First-principles data

Within GGA-PBE, NiPd2CoGe4 (Pm, monoclinic) ((001)-plane biaxial strain: -1.5%, cell clamped out of plane) is found to have a mean distance to the nearest neighbour of 2.391 Å, a shortest distance from Pd to its first shell of neighbours of 2.453 Å and a longest distance from Pd to its first shell of neighbours of 2.909 Å. Mn3TeO6 (R-3) (+1% uniaxial strain along [11-20], other dimensions held) was studied in GGA-PBEsol, where its mean distance to the nearest neighbour equals 1.998 Å, its shortest distance from O to its first shell of neighbours equals 1.958 Å and its longest distance from O to its first shell of neighbours equals 2.414 Å. Within GGA-PBEsol, SnAl2Ga2O8 (C2/m, monoclinic) ((001)-plane biaxial strain: +2%, cell clamped out of plane) is found to have a mean distance to the nearest neighbour of 1.892 Å, a shortest distance from Al to its first shell of neighbours of 1.903 Å and a longest distance from Al to its first shell of neighbours of 2.069 Å. A two-dimensional structure of NbTaS2Se2 (biaxially strained in plane by -0.8%) was studied in LDA, where its mean distance to the nearest neighbour equals 2.482 Å, its height between the outermost atoms equals 3.427 Å, its shortest distance from Se to its first shell of neighbours equals 2.568 Å and its longest distance from Se to its first shell of neighbours equals 2.576 Å. Within GGA-PBEsol, ordered Ge0.875Si0.125 (P3m1, trigonal) ((0001)-plane biaxial strain: +3%, cell clamped out of plane) is found to have a mean distance to the nearest neighbour of 2.474 Å, a shortest distance from Si to its first shell of neighbours of 2.421 Å and a longest distance from Si to its first shell of neighbours of 2.488 Å. SrMn2BiO6 (I4mm) (-3.6% uniaxial strain along [100], other dimensions held) was studied in r²SCAN, where its mean distance to the nearest neighbour equals 2.010 Å, its shortest distance from Sr to its first shell of neighbours equals 2.632 Å and its longest distance from Sr to its first shell of neighbours equals 2.786 Å. Within GGA-PBEsol, ordered In0.25Ga0.75Sb (Amm2, orthorhombic) is found to have a mean distance to the nearest neighbour of 2.670 Å, a lattice constant a of 4.397 Å, a lattice constant b of 8.805 Å, a lattice constant c of 12.44 Å and a mean distance from the Sb site to its 4 nearest neighbours of 2.695 Å. Within GGA-PBE, Zn6S5Te (Cm, monoclinic) (ε = +2% along [100], all other strain components zero) is found to have a mean distance to the nearest neighbour of 2.394 Å, a shortest distance from Zn to its first shell of neighbours of 2.337 Å and a longest distance from Zn to its first shell of neighbours of 2.632 Å. Within LDA, L12 Ag3Au (Pm-3m) (on the lattice of Ag3In) is found to have a mean distance to the nearest neighbour of 2.892 Å and a mean distance from the Au site to its 12 nearest neighbours of 2.892 Å. NbNiAl2 (I-4m2) (+3% shear strain between [110] and [001]) was studied in GGA-PBEsol, where its mean distance to the nearest neighbour equals 2.661 Å, its shortest distance from Ni to its first shell of neighbours equals 2.663 Å and its longest distance from Ni to its first shell of neighbours equals 2.805 Å. GaScTe3 (P3m1, trigonal) (in the unit cell of ScInTe3) was studied in r2SCAN+D3(BJ), where its mean distance to the nearest neighbour equals 2.777 Å and its mean distance from the Ga site to its 6 nearest neighbours equals 2.935 Å. A two-dimensional structure of lead(II) selenide (PbSe) (biaxially strained in plane by +2.4%) was studied in GGA-PBE, where its mean distance to the nearest neighbour equals 2.797 Å, its height between the outermost atoms equals 2.860 Å, its shortest distance from Se to its first shell of neighbours equals 2.797 Å and its longest distance from Se to its first shell of neighbours equals 3.189 Å. Ti2Ba3O7 (Fmm2, orthorhombic) ((001)-plane biaxial strain: +2%, cell clamped out of plane) was studied in GGA-PBEsol, where its mean distance to the nearest neighbour equals 2.128 Å, its shortest distance from Ti to its first shell of neighbours equals 1.898 Å and its longest distance from Ti to its first shell of neighbours equals 2.142 Å. ordered Sc0.8In0.2N (I4/m, tetragonal) ((001)-plane biaxial strain: +2%, cell clamped out of plane) was studied in r²SCAN, where its mean distance to the nearest neighbour equals 2.245 Å, its shortest distance from N to its first shell of neighbours equals 2.239 Å and its longest distance from N to its first shell of neighbours equals 2.396 Å. VScC2 (R-3m, rhombohedral) ((10-10)-plane biaxial strain: +2.4%, cell clamped out of plane) was studied in GGA-PBE, where its mean distance to the nearest neighbour equals 2.164 Å, its shortest distance from V to its first shell of neighbours equals 2.117 Å and its longest distance from V to its first shell of neighbours equals 2.149 Å. Te6O11Br2 (Cmcm, orthorhombic) (shear strain of +3% between the [001] and [010] directions) was studied in r²SCAN, where its mean distance to the nearest neighbour equals 2.031 Å, its shortest distance from O to its first shell of neighbours equals 1.899 Å and its longest distance from O to its first shell of neighbours equals 2.055 Å. Within GGA-PBEsol, AgBGe (P63/mmc, hexagonal) (in the unit cell of AgBSi) is found to have a mean distance to the nearest neighbour of 2.264 Å and a mean distance from the Ge site to its 3 nearest neighbours of 1.981 Å. Within GGA-PBEsol, Sr3Ru2O7 (I4/mmm) (-3.6% uniaxial strain along [001], other dimensions held) is found to have a mean distance to the nearest neighbour of 2.070 Å, a shortest distance from Ru to its first shell of neighbours of 1.928 Å and a longest distance from Ru to its first shell of neighbours of 1.951 Å. Within GGA-PBE, a two-dimensional structure of MoHfS4 is found to have a mean distance to the nearest neighbour of 2.467 Å, a height between the outermost atoms of 3.057 Å, a lattice constant a of 3.417 Å, a lattice constant b of 5.962 Å and a mean distance from the Mo site to its 6 nearest neighbours of 2.456 Å. Co5Rh2Ru2Ta3 (Pmm2, orthorhombic) ((001)-plane biaxial strain: +3%, cell clamped out of plane) was studied in GGA-PBE, where its mean distance to the nearest neighbour equals 2.684 Å, its shortest distance from Rh to its first shell of neighbours equals 2.689 Å and its longest distance from Rh to its first shell of neighbours equals 2.744 Å. Within GGA-PBE, Cr3VC4 (Pmmm, orthorhombic) (in the unit cell of VCr3N4) is found to have a mean distance to the nearest neighbour of 2.065 Å and a mean distance from the C site to its 6 nearest neighbours of 2.072 Å. CsLaS2 (R-3m) (+1.5% shear strain between [0001] and [1-100]) was studied in GGA-PBE, where its mean distance to the nearest neighbour equals 3.074 Å, its shortest distance from La to its first shell of neighbours equals 2.923 Å and its longest distance from La to its first shell of neighbours equals 2.933 Å. Within GGA-PBE, ordered Hf0.5Zr0.5Se2 (Pc, monoclinic) ((010)-plane biaxial strain: +2%, cell clamped out of plane) is found to have a mean distance to the nearest neighbour of 2.670 Å, a shortest distance from Zr to its first shell of neighbours of 2.615 Å and a longest distance from Zr to its first shell of neighbours of 2.905 Å. Within GGA-PBEsol, ordered Ga0.8Al0.2N (R3m, rhombohedral) (shear strain of +3.38% between the [1-100] and [0001] directions) is found to have a mean distance to the nearest neighbour of 1.925 Å, a shortest distance from Al to its first shell of neighbours of 1.889 Å and a longest distance from Al to its first shell of neighbours of 1.929 Å. Within GGA-PBE, PtCoGeSi (Pm, monoclinic) (in the unit cell of CoNiGeSi) is found to have a mean distance to the nearest neighbour of 2.302 Å and a mean distance from the Pt site to its 10 nearest neighbours of 2.548 Å. Within r²SCAN, a two-dimensional structure of ordered W0.5Mo0.5Se2 (biaxially strained in plane by +2%) is found to have a mean distance to the nearest neighbour of 2.545 Å, a height between the outermost atoms of 3.276 Å, a shortest distance from Se to its first shell of neighbours of 2.542 Å and a longest distance from Se to its first shell of neighbours of 2.556 Å. VTaO5 (P21/m, monoclinic) (shear strain of +6.75% between the [100] and [010] directions) was studied in GGA-PBEsol, where its mean distance to the nearest neighbour equals 1.791 Å, its shortest distance from Ta to its first shell of neighbours equals 1.882 Å and its longest distance from Ta to its first shell of neighbours equals 2.219 Å. Within GGA-PBEsol, NbN (F-43m) (on the lattice of HfN) is found to have a mean distance to the nearest neighbour of 2.105 Å and a mean distance from the Nb site to its 4 nearest neighbours of 2.105 Å. ZnCdPbO3 (P4mm) (on the lattice of ZnCdSnO3) was studied in r2SCAN+rVV10, where its mean distance to the nearest neighbour equals 2.138 Å and its mean distance from the Pb site to its 4 nearest neighbours equals 2.334 Å. Within GGA-PBEsol, AgHoS2 (I41/amd, tetragonal) (in the unit cell of HoAgSe2) is found to have a mean distance to the nearest neighbour of 2.778 Å and a mean distance from the S site to its 6 nearest neighbours of 2.848 Å. CrWO4 (Immm, orthorhombic) (shear strain of +3% between the [001] and [010] directions) was studied in GGA-PBE, where its mean distance to the nearest neighbour equals 1.957 Å, its shortest distance from O to its first shell of neighbours equals 1.930 Å and its longest distance from O to its first shell of neighbours equals 2.024 Å. Within r²SCAN, BaFBr (P4/nmm, tetragonal) (in the unit cell of BaFCl) is found to have a mean distance to the nearest neighbour of 2.835 Å and a mean distance from the Br site to its 9 nearest neighbours of 3.328 Å.